{"compound": "a-Ga-Zn-O (cation ratio Ga:Zn = 1:2)", "system": "10 O atoms (those within 4 Å of the defect) at interstitial H (charge -1; as H on metal; nearest metals Zn at 1.6 Å, Zn at 1.6 Å, Zn at 2.6 Å, Zn at 2.8 Å and Zn at 3.5 Å)", "method": "r²SCAN", "remark": "not checked against measurements; a learned potential made the glass; usually not the lowest form at this charge; includes a lasting rearrangement of the glass; without the cell's charged background, about 0.2 eV higher per unit of positive charge", "average initial-state O 1s BE shift vs. the same atoms in the defect-free cell [eV]": -0.20}
{"compound": "InGaZnO₄ quenched into the amorphous state at 3 K ps⁻¹", "system": "12 non-hydroxyl O atoms (those within 4 Å of the defect) at interstitial H (charge +1; as a hydroxyl; nearest metals Ga at 2.4 Å, In at 2.6 Å, Zn at 2.7 Å, Zn at 2.7 Å and Ga at 2.9 Å)", "method": "r²SCAN", "remark": "not checked against measurements; a learned potential made the glass; without the cell's charged background, about 0.2 eV higher per unit of positive charge", "average initial-state O 1s BE shift vs. the same atoms in the defect-free cell [eV]": -0.07}
{"compound": "film of HfO₂ on nitrided-SiO₂/Si(001)", "system": "model's 11 O atoms bonded to four Hf in the amorphous HfO2 in a stack", "method": "PBEsol on HSE06 geometries", "remark": "atoms' shifts narrowly missed their lab check; one small model of the interface; includes this model's interface dipole", "mean initial-state O 1s chemical shift referenced to the average binding energy in the interior of the amorphous SiO₂ on the upper channel surface [eV]": 0.18, "min. initial-state O 1s CLS w.r.t. the average BE within a-SiO₂ on the upper channel face [eV]": -0.14, "maximum initial-state contribution to the O 1s chemical shift with respect to the interior average of the amorphous SiO₂ on the channel's upper surface [eV]": 0.52}
{"compound": "amorphous In-Ga-Zn oxide (In:Ga:Zn = 4:1:1)", "system": "11 non-hydroxyl O atoms (those within 4 Å of the defect) at interstitial H (charge +1; as a hydroxyl; nearest metals Ga at 2.4 Å, In at 2.7 Å, In at 2.7 Å, Ga at 2.9 Å and Ga at 3.1 Å)", "method": "r²SCAN", "remark": "not checked against measurements; a learned potential made the glass; without the cell's charged background, about 0.2 eV higher per unit of positive charge", "average initial-state O 1s BE shift vs. the same atoms in the defect-free cell [eV]": 0.13}
{"compound": "a-HfO₂ on a-InGaZnO₄", "system": "model's 2 O atoms bonded to two Ga and one Zn in the amorphous InGaZnO4 in a stack", "method": "PBEsol on HSE06 geometries", "remark": "atoms' shifts narrowly missed their lab check; one small model of the interface", "mean initial-state O 1s binding energy shift relative to the average in the amorphous InGaZnO₄ interior [eV]": 0.33, "lowest initial-state shift ΔEB of the O 1s level relative to its mean in the interior of the amorphous InGaZnO₄ [eV]": 0.21, "highest initial-state O 1s binding energy shift with respect to the average inside the a-InGaZnO₄ [eV]": 0.45}
{"compound": "a-HfO₂ on a-In₂O₃", "system": "model's 4 O atoms bonded to two Hf and two In in the amorphous HfO2 in a stack", "method": "PBEsol on HSE06 geometries", "remark": "atoms' shifts narrowly missed their lab check; one small model of the interface; includes this model's interface dipole", "mean initial-state O 1s binding energy shift relative to the average in the amorphous In₂O₃ interior [eV]": 0.02, "lowest initial-state shift ΔEB of the O 1s level relative to its mean in the interior of the amorphous In₂O₃ [eV]": -0.10, "highest initial-state O 1s binding energy shift with respect to the average inside the a-In₂O₃ [eV]": 0.24}
{"compound": "a-Al₂O₃ on a-In₃GaZn₂O₈", "system": "model's 2 O atoms bonded to two Ga and two Zn in the amorphous In3GaZn2O8 in a stack", "method": "PBEsol on HSE06 geometries", "remark": "atoms' shifts narrowly missed their lab check; one small model of the interface", "mean initial-state O 1s binding energy shift relative to the average in the amorphous In₃GaZn₂O₈ interior [eV]": 0.68, "lowest initial-state shift ΔEB of the O 1s level relative to its mean in the interior of the amorphous In₃GaZn₂O₈ [eV]": 0.60, "highest initial-state O 1s binding energy shift with respect to the average inside the a-In₃GaZn₂O₈ [eV]": 0.77}
{"compound": "amorphous In-Ga-Zn-O (In:Ga:Zn = 1:1:2)", "system": "90 O atoms, melt-quench model no. 2, without defects", "method": "r²SCAN", "remark": "not checked against measurements; a learned potential made the glass", "mean initial-state 1s binding energy of the 12 O atoms bound to 2 In and 2 Zn minus that of all O atoms [eV]": -0.08, "mean initial-state 1s binding energy of the 3 O atoms bound to 3 In and 1 Zn minus that of all O atoms [eV]": 0.12, "mean initial-state 1s binding energy of the 5 O atoms bound to 1 In and 2 Ga minus that of all O atoms [eV]": 0.24, "average initial-state O 1s XPS chemical shift from the overall mean binding energy for the 7 atoms coordinated to 1 In, 1 Ga and 1 Zn [eV]": -0.33, "average initial-state O 1s XPS chemical shift from the overall mean binding energy for the 13 atoms coordinated to 1 In, 1 Ga and 2 Zn [eV]": 0.03, "mean initial-state 1s binding energy of the 7 O atoms bound to 1 In and 3 Zn minus that of all O atoms [eV]": -0.01}
{"compound": "amorphous In-Ga-Zn-O (In:Ga:Zn = 2:1:3)", "system": "12 non-hydroxyl O atoms (those within 4 Å of the defect) at interstitial H (charge -1; as a hydroxyl; nearest metals Ga at 2.4 Å, Zn at 2.5 Å, Zn at 2.5 Å, In at 2.5 Å and Zn at 2.6 Å)", "method": "r²SCAN", "remark": "not checked against measurements; a learned potential made the glass; it may ionize in a larger cell; metals trap two of the electrons, and in HSE06 such forms are almost never as stable as charge +1; includes a lasting rearrangement of the glass; without the cell's charged background, about 0.2 eV higher per unit of positive charge", "average initial-state O 1s BE shift vs. the same atoms in the defect-free cell [eV]": -0.21}
{"compound": "amorphous In-Ga-Zn-O (In:Ga:Zn = 4:2:3)", "system": "12 O atoms (those within 4 Å of the defect) at an O vacancy (charge +2; the missing O was bonded to 1 In, 1 Ga and 1 Zn; nearest metals Zn at 2.0 Å, Ga at 2.5 Å, In at 2.5 Å, Zn at 3.2 Å and Ga at 3.6 Å)", "method": "r²SCAN", "remark": "not checked against measurements; a learned potential made the glass; without the cell's charged background, about 0.2 eV higher per unit of positive charge", "average initial-state O 1s BE shift vs. the same atoms in the defect-free cell [eV]": 0.32}
{"compound": "amorphous In-Ga-Zn-O (In:Ga:Zn = 1:3:6)", "system": "11 O atoms (those within 4 Å of the defect) at an O vacancy (charge 0; the missing O was bonded to 1 In, 1 Ga and 2 Zn; nearest metals Ga at 1.7 Å, Zn at 1.7 Å, Zn at 1.9 Å, In at 2.8 Å and Ga at 3.5 Å)", "method": "r²SCAN", "remark": "not checked against measurements; a learned potential made the glass", "average initial-state O 1s BE shift vs. the same atoms in the defect-free cell [eV]": 0.00}
{"compound": "a-In-Ga-O (cation ratio In:Ga = 3:1)", "system": "15 non-hydroxyl O atoms (those within 4 Å of the defect) at interstitial H (charge +1; as a hydroxyl; nearest metals In at 2.6 Å, In at 2.7 Å, In at 2.8 Å, Ga at 2.9 Å and In at 3.5 Å)", "method": "r²SCAN", "remark": "not checked against measurements; a learned potential made the glass; without the cell's charged background, about 0.2 eV higher per unit of positive charge", "average initial-state O 1s BE shift vs. the same atoms in the defect-free cell [eV]": 0.14}
{"compound": "a-La₂O₃ on a-HfO₂", "system": "model's 8 O atoms bonded to three La and one Hf in the amorphous La2O3 in a stack", "method": "PBEsol on HSE06 geometries", "remark": "atoms' shifts narrowly missed their lab check; one small model of the interface", "mean initial-state O 1s binding energy shift relative to the average in the amorphous La₂O₃ interior [eV]": 0.47, "lowest initial-state shift ΔEB of the O 1s level relative to its mean in the interior of the amorphous La₂O₃ [eV]": 0.19, "highest initial-state O 1s binding energy shift with respect to the average inside the a-La₂O₃ [eV]": 0.67}
{"compound": "amorphous In-Ga-Zn oxide (In:Ga:Zn = 2:2:1)", "system": "12 O atoms (those within 4 Å of the defect) at interstitial H (charge -1; as H on metal; nearest metals In at 1.8 Å, In at 1.9 Å, Ga at 2.7 Å, Ga at 3.2 Å and In at 3.4 Å)", "method": "r²SCAN", "remark": "not checked against measurements; a learned potential made the glass; usually not the lowest form at this charge; without the cell's charged background, about 0.2 eV higher per unit of positive charge", "average initial-state O 1s BE shift vs. the same atoms in the defect-free cell [eV]": -0.22}
{"compound": "a-In-Zn-O (cation ratio In:Zn = 5:1)", "system": "11 non-hydroxyl O atoms (those within 4 Å of the defect) at interstitial H (charge +1; as a hydroxyl; nearest metals In at 2.4 Å, Zn at 2.5 Å, In at 2.6 Å, Zn at 2.9 Å and In at 3.2 Å)", "method": "r²SCAN", "remark": "not checked against measurements; a learned potential made the glass; without the cell's charged background, about 0.2 eV higher per unit of positive charge", "average initial-state O 1s BE shift vs. the same atoms in the defect-free cell [eV]": 0.15}
{"compound": "a-Ga-Zn-O (cation ratio Ga:Zn = 1:5)", "system": "11 O atoms (those within 4 Å of the defect) at an O vacancy (charge +2; the missing O was bonded to 1 Ga and 2 Zn; nearest metals Zn at 2.3 Å, Zn at 2.6 Å, Zn at 2.7 Å, Zn at 2.7 Å and Ga at 3.1 Å)", "method": "r²SCAN", "remark": "not checked against measurements; a learned potential made the glass; includes a lasting rearrangement of the glass; without the cell's charged background, about 0.2 eV higher per unit of positive charge", "average initial-state O 1s BE shift vs. the same atoms in the defect-free cell [eV]": 0.31}